Computed values

r²SCAN+rVV10 predicts that a Br atom (bonded to Hf; accepting an H bond from O; one of 3 alike) of intact adsorbed HfBr4 on amorphous HfO2 bearing 6.7 OH groups per square nanometer (surface coverage 0.84 nm⁻²) (remark: one small patch, and a learned potential made the glass) has an interatomic distance between bonded Br and Hf atoms of 2.59 Å, a H-to-acceptor distance in the hydrogen bond received from oxygen of 2.43 Å and a height above the topmost non-hydrogen atom of the adsorbate-free surface of 0.7 Å.